Simulation summary

Task: estimate the N12 result for rhombohedral CdHg3SeTe3 (space group R3m, no. 160).
Answer: shear modulus (VRH average) 14.12 GPa, Young's modulus E in the Hill approximation 37.80 GPa, second-order elastic constant C11 61.56 GPa, second-order elastic constant C12 29.02 GPa, second-order elastic constant C13 25.75 GPa and second-order elastic constant C33 67.09 GPa

Q: What does PET-MAD-S 1.6 (machine-learned potential) give for trigonal CuMgP2Y (space group P3m1, no. 156)?
A: The shear modulus (VRH average) is 49.11 GPa, the Young's modulus E in the Hill approximation is 120.9 GPa, the second-order elastic constant C11 is 163.9 GPa, the second-order elastic constant C12 is 43.59 GPa, the second-order elastic constant C13 is 45.26 GPa and the second-order elastic constant C33 is 97.91 GPa.

Task: estimate the PET-OMat-S (machine-learned potential) result for orthorhombic ordered Mg0.2Cd0.8Te (space group Imm2, no. 44).
Answer: shear modulus (VRH average) 12.51 GPa, Young's modulus E in the Hill approximation 33.51 GPa, ν_VRH 0.339, aggregate compressional wave velocity V_P 3.164 km s⁻¹, transverse wave speed c_T in a polycrystalline solid 1.561 km s⁻¹ and elastic-constant Debye temperature T_D 158.1 K

Task: estimate the EAM (force field) result for PtCo3 (space group Pm-3m).
Answer: shear modulus (VRH average) 54.65 GPa, Young's modulus E in the Hill approximation 149.8 GPa, second-order elastic constant C11 229.1 GPa, second-order elastic constant C12 175.4 GPa, second-order elastic constant C44 87.62 GPa and ν_VRH 0.371

Q: What does PET-OMAD-S (machine-learned potential) give for hexagonal Ag3Al2Zn3 (space group P-62m, no. 189) (remark: doubtful: the cell is unstable against strain in DFT)?
A: The shear modulus (VRH average) is 16.32 GPa, the Young's modulus E in the Hill approximation is 46.06 GPa, the second-order elastic constant C11 is 110.0 GPa, the second-order elastic constant C12 is 86.44 GPa, the second-order elastic constant C13 is 62.79 GPa and the second-order elastic constant C33 is 135.1 GPa.

Task: estimate the PBEsol result for Cd2In3GaO8 (space group R-3m).
Answer: shear modulus (VRH average) 48.30 GPa, Young's modulus E in the Hill approximation 130.5 GPa, second-order elastic constant C11 227.8 GPa, second-order elastic constant C12 120.5 GPa and second-order elastic constant C13 99.00 GPa

Q: What does rVV10 give for trigonal Ge2P2Te5 (space group P-3m1, no. 164)?
A: The shear modulus (VRH average) is 27.15 GPa, the Young's modulus E in the Hill approximation is 66.83 GPa, the second-order elastic constant C11 is 91.88 GPa, the second-order elastic constant C12 is 21.55 GPa and the second-order elastic constant C13 is 27.61 GPa.

In experiments on Ga0.5Al0.5Sb (alloy, F-43m), the Knoop hardness is 335 kgf/mm² (polycrystal).
Task: estimate the PET-MAD-S 1.6+D3(BJ) (machine-learned potential) result for monoclinic ordered Ga0.5Al0.5Sb (space group P2_1/m, no. 11).
Answer: shear modulus (VRH average) 27.49 GPa, Young's modulus E in the Hill approximation 70.57 GPa, ν_VRH 0.284, empirically estimated Vickers hardness 4.150 GPa, aggregate compressional wave velocity V_P 4.319 km s⁻¹ and transverse wave speed c_T in a polycrystalline solid 2.373 km s⁻¹

Q: What does MACE-MPA-0 (machine-learned potential) give for hexagonal Al3Ir2NiTi3 (space group P-62m, no. 189)?
A: The shear modulus (VRH average) is 69.34 GPa, the Young's modulus E in the Hill approximation is 179.7 GPa, the second-order elastic constant C11 is 241.9 GPa, the second-order elastic constant C12 is 104.9 GPa, the second-order elastic constant C13 is 109.5 GPa and the second-order elastic constant C33 is 196.5 GPa.

Task: estimate the MACE-MPA-0 (machine-learned potential) result for hexagonal LuO2Rb (space group P6_3/mmc, no. 194).
Answer: shear modulus (VRH average) 50.73 GPa, Young's modulus E in the Hill approximation 126.5 GPa, second-order elastic constant C11 182.8 GPa, second-order elastic constant C12 54.77 GPa, second-order elastic constant C13 28.80 GPa and second-order elastic constant C33 164.1 GPa

Q: What does PET-OMat-S (machine-learned potential) give for orthorhombic Ca2Ni2Rh (space group Immm, no. 71)?
A: The shear modulus (VRH average) is 34.54 GPa, the Young's modulus E in the Hill approximation is 90.11 GPa, the ν_VRH is 0.304, the aggregate compressional wave velocity V_P is 4.799 km s⁻¹, the transverse wave speed c_T in a polycrystalline solid is 2.545 km s⁻¹ and the elastic-constant Debye temperature T_D is 319.0 K.

Q: What does SevenNet-l3i5 (machine-learned potential) give for cubic La3OSn (space group Pm-3m, no. 221)?
A: The shear modulus (VRH average) is 16.57 GPa, the Young's modulus E in the Hill approximation is 45.60 GPa, the second-order elastic constant C11 is 86.36 GPa, the second-order elastic constant C12 is 48.96 GPa, the second-order elastic constant C44 is 15.28 GPa and the ν_VRH is 0.376.

Task: estimate the r2SCAN result for cubic CdCs2F6Na (space group Fm-3m, no. 225).
Answer: shear modulus (VRH average) 19.91 GPa, Young's modulus E in the Hill approximation 51.17 GPa, ν_VRH 0.285, aggregate compressional wave velocity V_P 3.704 km s⁻¹, transverse wave speed c_T in a polycrystalline solid 2.031 km s⁻¹ and elastic-constant Debye temperature T_D 258.6 K

Task: estimate the Stillinger-Weber (force field) result for trigonal SSe5Zn6 (space group P3m1, no. 156).
Answer: shear modulus (VRH average) 29.32 GPa, Young's modulus E in the Hill approximation 77.04 GPa, second-order elastic constant C11 106.2 GPa, second-order elastic constant C12 49.98 GPa, second-order elastic constant C13 47.65 GPa and second-order elastic constant C33 117.8 GPa

Task: estimate the EAM (force field) result for tetragonal CuPtTi4 (space group P4/mmm, no. 123).
Answer: shear modulus (VRH average) 31.43 GPa, Young's modulus E in the Hill approximation 86.89 GPa, second-order elastic constant C11 130.3 GPa, second-order elastic constant C12 112.1 GPa, second-order elastic constant C13 125.0 GPa and second-order elastic constant C33 144.8 GPa

Task: estimate the MACE-MPA-0 (machine-learned potential) result for monoclinic O6SnSr2Zr (space group C2/m, no. 12).
Answer: shear modulus (VRH average) 75.48 GPa, Young's modulus E in the Hill approximation 193.0 GPa, ν_VRH 0.279, aggregate compressional wave velocity V_P 6.573 km s⁻¹, transverse wave speed c_T in a polycrystalline solid 3.642 km s⁻¹ and elastic-constant Debye temperature T_D 500.7 K

Q: What does PBEsol give for rhombohedral Hg8S6SeTe (space group R3m, no. 160)?
A: The shear modulus (VRH average) is 14.73 GPa, the Young's modulus E in the Hill approximation is 40.60 GPa, the second-order elastic constant C11 is 80.66 GPa, the second-order elastic constant C12 is 45.07 GPa, the second-order elastic constant C13 is 40.10 GPa and the second-order elastic constant C33 is 88.08 GPa.

Task: estimate the PET-MAD-S 1.6 (machine-learned potential) result for trigonal AlN3Sc2 (space group P-3m1, no. 164).
Answer: shear modulus (VRH average) 163.9 GPa, Young's modulus E in the Hill approximation 391.8 GPa, second-order elastic constant C11 445.3 GPa, second-order elastic constant C12 112.5 GPa, second-order elastic constant C13 82.48 GPa and second-order elastic constant C33 484.3 GPa

Q: What does PET-OMat-S (machine-learned potential) give for Mg2ScCu (space group I4/mmm)?
A: The shear modulus (VRH average) is 26.48 GPa, the Young's modulus E in the Hill approximation is 68.19 GPa, the second-order elastic constant C11 is 84.85 GPa, the second-order elastic constant C12 is 36.90 GPa, the second-order elastic constant C13 is 43.69 GPa and the second-order elastic constant C33 is 65.10 GPa.

Task: estimate the PBEsol result for monoclinic AsBiLi2O6 (space group C2, no. 5).
Answer: shear modulus (VRH average) 34.63 GPa, Young's modulus E in the Hill approximation 91.27 GPa, Γ-point frequency of the computational cell's topmost phonon branch 645.7 cm-1, ν_VRH 0.318, aggregate compressional wave velocity V_P 4.754 km s⁻¹ and transverse wave speed c_T in a polycrystalline solid 2.458 km s⁻¹

Q: What does PBEsol give for tetragonal Al2B3Ga2Sb7 (space group I-4m2, no. 119)?
A: The shear modulus (VRH average) is 39.44 GPa, the Young's modulus E in the Hill approximation is 99.20 GPa, the second-order elastic constant C11 is 121.8 GPa, the second-order elastic constant C12 is 31.37 GPa, the second-order elastic constant C13 is 47.17 GPa and the second-order elastic constant C33 is 119.8 GPa.

Task: estimate the PET-OMat-S+D3(BJ) (machine-learned potential) result for monoclinic K4PbSe2SnTe2 (space group Pm, no. 6).
Answer: shear modulus (VRH average) 4.98 GPa, Young's modulus E in the Hill approximation 13.43 GPa, Γ-point frequency of the computational cell's topmost phonon branch 214.6 cm-1, enthalpy of mixing ΔH_mix from the P21/m end members K2PbSeTe and K2SnSeTe 0.263 meV/atom, ν_VRH 0.348 and aggregate compressional wave velocity V_P 2.371 km s⁻¹

Q: What does PBEsol give for trigonal ordered Ge0.4375Sn0.5625 (space group P3m1, no. 156)?
A: The shear modulus (VRH average) is 27.73 GPa, the Young's modulus E in the Hill approximation is 70.34 GPa, the second-order elastic constant C11 is 89.49 GPa, the second-order elastic constant C12 is 35.22 GPa, the second-order elastic constant C13 is 24.10 GPa and the second-order elastic constant C33 is 109.6 GPa.

Task: estimate the PBEsol result for triclinic CsF6HHf (space group P1, no. 1).
Answer: shear modulus (VRH average) 4.19 GPa, Young's modulus E in the Hill approximation 9.88 GPa, ν_VRH 0.178, aggregate compressional wave velocity V_P 1.614 km s⁻¹ and transverse wave speed c_T in a polycrystalline solid 1.010 km s⁻¹